DFT results

isolated Hf adatom on Ir(111) by transition-state theory on r²SCAN+rVV10 (remark: this method missed its lab check on barriers) -> rate per path of hopping in the easiest direction (25 °C) 38000 s⁻¹, rate per path of hopping in the easiest direction (100 °C) 1.4e+06 s⁻¹, rate per path of hopping in the easiest direction (250 °C) 8.1e+07 s⁻¹, rate per path of hopping in the easiest direction (400 °C) 7.7e+08 s⁻¹